DFT results

crystal & space group & case & functional & remark & result \\
\hline
hydroxylated (-111) face of monoclinic-phase HfO2 bearing 2.3 terminal and 2.3 bridging OH groups per square nanometer & - & C atom (bonded to O and S, and to O of the surface) of intact adsorbed COS, coverage 0.76 × 10¹⁴ cm⁻² & HSE06 ΔSCF on r2SCAN+rVV10 geometries & not checked against measurements; at best metastable, as a reacted form is lower; less sure, as electrons probably drifted into a level that the hole pulls down & C 1s core-level shift (CLS) from the C with O and S as bonded neighbors in an isolated COS molecule -1.56 eV \\
Ir(111) slab with a p(2×2) array of O adatoms in threefold fcc positions (¼ monolayer) & - & C atom (bonded to 2 C and 2 Co) of intact adsorbed dicobalt hexacarbonyl tert-butylacetylene, coverage 0.98 × 10¹⁴ cm⁻² & r2SCAN ΔSCF on r2SCAN+rVV10 geometries & not checked against measurements; at best metastable, as a reacted form is lower & core-level C 1s binding-energy shift (relative to C bonded to 2 C and 2 Co in gaseous CCTBA, after adding the adsorbate-free surface's work function) -0.95 eV \\
Y2O3(111) (bixbyite, fluorinated, bridging F at 3.1 nm⁻²) & - & C atom (in C5HF6O2; bonded to 3 F and C; C-F 1.33 to 1.38 Å, C-C 1.53 Å) of reacted hexafluoroacetylacetone (enol) (split into C5HF6O2 (on Y) and H (on O)), coverage 0.52 × 10¹⁴ cm⁻² & PBEsol ΔSCF on r2SCAN+rVV10 geometries & not checked against measurements; other products may be lower; less sure, as electrons probably drifted into a level that the hole pulls down & C 1s XPS chemical shift vs. gas-phase Hhfac (reference C bound to 3 F and C, heavy-neighbor distances 1.32, 1.34, 1.35 and 1.54 Å) -1.10 eV \\
adsorbate-free Ta(110) & - & C atom (in C2H4; bonded to H and C, and to 3 Ta of the surface) of reacted GaEt3 (split into C2H5Ga (on Ta), C2H5 (on Ta), C2H4 (on Ta) and H (on Ta)), coverage 0.81 × 10¹⁴ cm⁻² & RPBE ΔSCF on r2SCAN+rVV10 geometries & not checked against measurements; other products may be lower & core-level C 1s binding-energy shift (relative to C bonded to 2 H, C and Ga in gaseous GaEt3, after adding the adsorbate-free surface's work function) -1.22 eV \\
hydrogen-passivated Si(100)-2×1 surface with a single H on every dimer atom & - & C atom (in C6H18N3Zr; bonded to 3 H and N; one of 6 alike) of the adsorbed product of the step Si-H* + Zr(NMe2)4 → Si-Zr(NMe2)3* + HNMe2, coverage 0.85 × 10¹⁴ cm⁻² & PBEsol ΔSCF on r2SCAN+rVV10 geometries & not checked against measurements; the product may have lower forms & C 1s core-level shift (CLS) vs. gas-phase Zr(NMe2)4 C bonded to 3 H and N, mean of 8 alike atoms 0.06 eV \\
diamond (C) & - & pair made of a substitutional Al impurity and a substitutional S impurity, charge -1, atom: C with 3 C at 1.51 Å and 1 Al at 1.74 Å, 1.7 Å from the defect & HSE06 ΔSCF on r2SCAN geometries & such values missed their lab check; one k-point can split like atoms by about 0.3 eV & C 1s binding energy shift with respect to the pristine bulk -3.05 eV \\
pristine p(2×2)-reconstructed Ge(100) with buckled dimers & - & C atom (bonded to 2 H, C and Ga; C-C 1.53 Å, C-Ga 1.98 Å; one of 2 alike) of intact adsorbed GaEt3, coverage 0.78 × 10¹⁴ cm⁻² & HSE06 ΔSCF on r2SCAN+rVV10 geometries & not checked against measurements; at best metastable, as a reacted form is lower & C 1s XPS binding-energy shift relative to C bonded to 2 H, C and Ga in gas-phase TEG -1.48 eV \\
nitrided SiO2/4H-SiC (polar faces) & - & C atom (bonded to 1 H at 1.09 Å and 3 Si at 1.98 to 2.02 Å; 4.5 Å from the defect's centre; 0.5 Å into the amorphous SiO2 from the interface at the Si face (0001) of 4H-SiC) at an O vacancy with added 2 H (charge 0; 1.3 Å into the amorphous SiO2 from the interface at the Si face (0001) of 4H-SiC) in a stack & PBEsol ΔSCF on HSE06 geometries & atoms' shifts narrowly missed their lab check; one small model of the interface; includes this model's interface dipole & C 1s CLS vs. the mean BE inside defect-free 4H-SiC 0.40 eV; initial-state contribution to the C 1s core-level shift relative to the mean line position inside defect-free 4H-SiC 0.59 eV; final-state (FS) part of the carbon 1s photoemission line shift from the interior average of the 4H-SiC in the absence of the defect -0.19 eV \\
bare α-Al2O3(0001) & - & C atom (bonded to 3 H and Si; one of 6 alike) of intact adsorbed SiMe3(NHSiMe3), coverage 0.73 per nm² & HSE06 ΔSCF on r2SCAN+rVV10 geometries & not checked against measurements & core-level C 1s binding-energy shift (relative to C bonded to 3 H and Si in gaseous SiMe3(NHSiMe3)) -0.32 eV \\
bare (10-10) face of AlN & - & C atom (bonded to O and 2 C) of intact adsorbed hexafluoroacetylacetone (enol), coverage 1.08 × 10¹⁴ cm⁻² & HSE06 ΔSCF on r2SCAN+rVV10 geometries & not checked against measurements; at best metastable, as a reacted form is lower; less sure, as electrons probably drifted into a level that the hole pulls down & XPS chemical shift of C 1s referenced to C bound to O and 2 C in gaseous Hhfac, with bond lengths to heavy atoms of 1.23, 1.43 and 1.54 Å -2.82 eV \\
(101)-oriented α-cristobalite SiO2 with a single-silanol surface concentration of 4.9 × 10¹⁴ cm⁻² & - & C atom (in C6H20HfN3O3Sn; bonded to 3 H and N; C-N 1.47 Å; one of 2 alike) of the adsorbed product of the step Sn-O-H* + Hf(NMe2)4 → Sn-O-Hf(NMe2)3* + HNMe2 (earlier: SnCl4 binds at O-H and loses Cl as HCl, then H2O replaces the grafted group's Cl with OH, releasing HCl (three times)), coverage 0.61 × 10¹⁴ cm⁻² & r2SCAN ΔSCF on r2SCAN+rVV10 geometries & not checked against measurements; the product may have lower forms & C 1s CLS referenced to C bonded to 3 H and N in free Hf(NMe2)4, average of 8 like atoms 0.71 eV; initial-state C 1s chemical shift relative to C bonded to 3 H and N in gaseous Hf(NMe2)4, averaged over 8 such sites 1.29 eV; ΔBE_final(C 1s) vs. gas-phase TDMAHf, C with 3 H and N neighbours, mean over 8 such atoms -0.58 eV \\
adsorbate-free Al(111) & - & C atom (in C5H5Co; bonded to H, 2 C and Co; one of 5 alike) of the adsorbed product of the step CoCp2 → Co(C5H5)* + C5H5*, coverage 0.91 × 10¹⁴ cm⁻² & r2SCAN ΔSCF on r2SCAN+rVV10 geometries & not checked against measurements; the product may have lower forms & work-function-corrected C 1s binding energy shift vs. C with 4 bonded H neighbours in CH4 vapour (Φ of the adsorbate-free surface added) -2.05 eV; C 1s binding-energy shift excluding final-state relaxation, with the pre-adsorption surface work function added (reference: C bonded to 4 H in gas-phase CH4) 1.79 eV; final-state (FS) term of the C 1s CLS (ref. C bound to 4 H in CH4 gas, adsorbate-free surface WF added) -3.84 eV \\
hydroxylated (-111) surface of monoclinic ZrO2 with 4.5 bridging OH groups per nm² & - & C atom (bonded to 2 H, N and C; one of 4 alike) of intact adsorbed Zr(NEtMe)4, coverage 0.75 × 10¹⁴ cm⁻² & r2SCAN ΔSCF on r2SCAN+rVV10 geometries & not checked against measurements; a bond of the surface opens & ΔE_B(C 1s) relative to gas-phase tetrakis(ethylmethylamino)zirconium (C bonded to 2 H, N and C) -0.91 eV; initial-state part of the C 1s shift (relative to C bonded to 2 H, N and C in gaseous Zr(NEtMe)4) 0.34 eV; final-state (screening) part of the C 1s shift (relative to C bonded to 2 H, N and C in gaseous Zr(NEtMe)4) -1.25 eV \\
(0001) surface of ruthenium with every fcc hollow occupied by one hydrogen atom & - & C atom (bonded to 3 H and N; one of 2 alike) of intact adsorbed SiH3(NMe2), coverage 0.99 × 10¹⁴ cm⁻² & r2SCAN ΔSCF on r2SCAN+rVV10 geometries & not checked against measurements & core-level C 1s binding-energy shift (relative to C bonded to 3 H and N in gaseous SiH3(NMe2), after adding the adsorbate-free surface's work function) -0.91 eV; initial-state part of the C 1s shift (relative to C bonded to 3 H and N in gaseous SiH3(NMe2), after adding the adsorbate-free surface's work function) 1.16 eV; final-state (screening) part of the C 1s shift (relative to C bonded to 3 H and N in gaseous SiH3(NMe2), after adding the adsorbate-free surface's work function) -2.07 eV \\
(111)-oriented bixbyite In2O3 with a bare surface & - & C atom (bonded to H and 2 O, and to O of the surface) of intact adsorbed HCOOH, coverage 0.56 × 10¹⁴ cm⁻² & PBEsol ΔSCF on r2SCAN+rVV10 geometries & not checked against measurements; at best metastable, as a reacted form is lower; a bond of the surface opens & C 1s BE relative to that of C coordinated to H and 2 O in HCOOH vapor -2.33 eV \\
β-Si3N4(0001) (6.0 NH2/nm², 6.0 NH/nm²) & - & C atom (in C5CrO5; bonded to O and Cr; one of 5 alike) of the adsorbed product of the step Cr(CO)6 → Cr(CO)5* + CO, coverage 0.67 × 10¹⁴ cm⁻² & PBEsol ΔSCF on r2SCAN+rVV10 geometries & not checked against measurements; the product may have lower forms; less sure, as electrons probably drifted into a level that the hole pulls down & C 1s core-level shift (CLS) from the C with O and Cr as bonded neighbors in an isolated Cr(CO)6 molecule -2.72 eV \\
hydroxylated wurtzite ZnO(0001), with 5.6 bridging OH per nm² & - & C atom (in C4H13N2OSn; bonded to 3 H and N; one of 4 alike) of the adsorbed product of the step O-Sn(NMe2)3* + H2O → O-Sn(NMe2)2(OH)* + HNMe2 (earlier: Sn(NMe2)4 binds at O-H and loses NMe2 as HNMe2), coverage 0.92 per nm² & PBEsol ΔSCF on r2SCAN+rVV10 geometries & not checked against measurements; the slab has an unscreened polarization field; the product may have lower forms & XPS chemical shift of C 1s relative to carbon bonded to 3 H and N in gaseous tetrakis(dimethylamino)tin -2.18 eV \\
bare GaN(10-10) & - & C atom (in C2H6N; bonded to 3 H and N; one of 2 alike) of the adsorbed product of the step Hf(NMe2)4 → Hf(NMe2)3* + NMe2*, coverage 1.01 per nm² & HSE06 ΔSCF on r2SCAN+rVV10 geometries & not checked against measurements; the product may have lower forms & C 1s CLS referenced to C bonded to 3 H and N in free Hf(NMe2)4, average of 8 like atoms -0.63 eV \\
adsorbate-free Mo(110) & - & C atom (bonded to 3 H and Pt, and to Mo of the surface; one of 2 alike) of intact adsorbed Pt(MeCp)Me3, coverage 0.89 × 10¹⁴ cm⁻² & r2SCAN ΔSCF on r2SCAN+rVV10 geometries & not checked against measurements; partly dissociated, with a bond stretched by over 18% & C 1s XPS chemical shift vs. C bonded to 3 H and Pt in gas-phase (MeCp)PtMe3 (adsorbate-free surface work function added) -0.65 eV; initial-state part of the C 1s shift (relative to C bonded to 3 H and Pt in gaseous Pt(MeCp)Me3, after adding the adsorbate-free surface's work function) 1.73 eV; final-state (screening) part of the C 1s shift (relative to C bonded to 3 H and Pt in gaseous Pt(MeCp)Me3, after adding the adsorbate-free surface's work function) -2.38 eV \\
hydroxylated (0001) surface of hexagonal La2O3 with 10.0 OH groups per nm² & - & C atom (in C12H29N3Ta; bonded to 2 H, N and C; 4.0 Å above the adsorbate-free surface's top heavy atom) of the adsorbed product of the step O-H* + Ta(NtBu)(NEt2)3 → O-Ta(NtBu)(NEt2)2* + HNEt2, coverage 0.83 × 10¹⁴ cm⁻² & PBEsol ΔSCF on r2SCAN+rVV10 geometries & not checked against measurements; one of several forms of this termination; the surface is metastable, as it has a lower form; the product may have lower forms; a little less sure, as it converged slowly & core-level C 1s binding-energy shift (relative to C bonded to 2 H, N and C in gaseous Ta(NtBu)(NEt2)3, a mean over 6 such atoms) -1.74 eV \\
pristine rutile SnO2(110) & - & C atom (in C5H7O2; bonded to H and 2 C) of reacted acetylacetone (enol) (split into C5H7O2 (on Sn) and H (on O)), coverage 0.78 × 10¹⁴ cm⁻² & r2SCAN ΔSCF on r2SCAN+rVV10 geometries & not checked against measurements; other products may be lower & shift in carbon 1s binding energy from that of carbon bonded to hydrogen and 2 carbon atoms in acetylacetone vapour 0.04 eV; initial-state part of the C 1s shift (relative to C bonded to H and 2 C in gaseous Hacac) 1.32 eV; final-state (screening) part of the C 1s shift (relative to C bonded to H and 2 C in gaseous Hacac) -1.28 eV \\
4H-SiC & P63mc & interstitial Rh, 4H polytype, charge -1, atom: C with 4 Si at 1.75 to 2.03 Å and 1 Rh at 2.07 Å, 2.1 Å from the defect & PBEsol ΔSCF on r2SCAN geometries & such values missed their lab check & carbon 1s core-electron binding energy minus its value at the same site in the defect-free lattice -0.48 eV; C 1s core-level binding energy shift relative to the average over C sites in the perfect crystal -0.45 eV \\